Calculated properties

The (N(C)–V(Si)) defect complex in 3C-silicon carbide [F-43m] (3C polytype, charge 0, spin 3/2, about C3v symmetry, nucleus: Si with 4 C at 1.84 to 1.90 Å, 1.84 Å from the atom with the most spin, mean of 3 alike) was studied in HSE06 (remark: a state with opposed spins is lower; not HSE06's ground state; the isotropic part lacks core polarization), where its isotropic ²⁹Si hyperfine coupling a equals 11.1 MHz and its axial ²⁹Si hyperfine coupling b (A∥ = a + 2b) equals 0.15 MHz.

Within r²SCAN-D4//ωB97X-D3(BJ), the gas-phase ion-pair formation e⁻ + ReMe → Re⁺ + CH3⁻ + e⁻ (remark: not checked against measurements) is found to have a thermochemical threshold energy at 0 K of 9.70 eV.

the first intermediate in the aqueous cleavage of the Si-N bond of SiH(NH2)2-NHSiH3 (a cluster model of hydrogen-rich nitride or polysilazane) by acid hydrolysis with H3O⁺ (3 further explicit waters, etchant at 1 mol/L, associative path; at this point: adduct) was studied in ωB97M-V/SMD//B3LYP-D4, where its Si-N Wiberg bond order (bond to the leaving group) equals 0.78, its intrinsic atomic orbital charge on the central Si equals 1.50 e, its intrinsic atomic orbital charge on the leaving N equals -1.19 e and its Si-O Wiberg bond order (new bond) equals 0.41.

the gas-phase reaction GaF3(PH3) → GaF3 + PH3 was studied in a collision-limit estimate on r²SCAN-D4//PBE0-D3(BJ) (remark: not checked against measurements), where its log10 of an upper bound on the high-pressure rate constant in s⁻¹ (200 °C) equals 6.9, its log10 of an upper bound on the high-pressure rate constant in s⁻¹ (300 °C) equals 8.6 and its log10 of an upper bound on the high-pressure rate constant in s⁻¹ (400 °C) equals 9.9.

the reaction Si3H8* → SiH3SiH2SiH2* + H* on Si-terminated C54-TiSi2(111) precovered with 10.3 Cl per nm² (1.36 nm² cell) was studied in harmonic transition-state theory on rev-vdW-DF2 (remark: this method missed its lab check on clean surfaces' barriers; the surface itself rearranges; the layer rearranges into a lower form than its reference; an adsorbed state may be short-lived; the layer has a lower arrangement that the search missed; counts from the reactant's rearranged layer; the top may be too high, as its layer is in a higher form than the reactant's; may include a further rebuilding of the surface), where its log10 of the backward rate constant in s⁻¹ (300 °C, per site at unit coverages) equals -0.7.

Bis(acetylacetonato)dicarbonylruthenium adsorbed on AlN(0001), with NH2 on three in four of the top Al atoms and NH3 on the rest (1.00 nm² cell) was studied in transition-state theory on r²SCAN+rVV10 (remark: not checked against measurements; crowded by its periodic images; the polar slab has an unscreened field), where its Arrhenius activation energy of molecular desorption (250 °C) equals 0.65 eV, its log10 of the prefactor of molecular desorption in s⁻¹ (250 °C) equals 19.2, its log10 of the rate constant of molecular desorption in s⁻¹ (150 °C) equals 11.4 and its log10 of the rate constant of molecular desorption in s⁻¹ (250 °C) equals 12.9.

Within DD-RSH-CAM, a Na(Zr) center in ferroelectric orthorhombic zirconium oxide (remark: this charge state isn't settled) is found to have a distance from the Na atom to its nearest neighbour, O (charge +1) of 2.17 Å, a displacement of the Na atom from the lattice site (charge +1) of 0.36 Å, a distance from the Na atom to its nearest neighbour, O (charge 0) of 2.08 Å, a displacement of the Na atom from the lattice site (charge 0) of 0.31 Å, a distance from the Na atom to its nearest neighbour, O (charge -1) of 2.07 Å and a displacement of the Na atom from the lattice site (charge -1) of 0.24 Å.

The reaction Ge2H6(g) → GeH3* + GeH3* (dissociative adsorption) at the two atoms of the upper terrace's last dimer (bare Si and bare Si) on Si(001)-(2×1) with SB steps having rebonded edges and H passivation away from the reaction site (4.73 nm² cell) was studied in rev-vdW-DF2//r²SCAN+rVV10 (remark: r2SCAN+rVV10 missed its lab check on barriers; other bonds change too; the product isn't quite the equation's), where its reverse barrier equals 1.31 eV.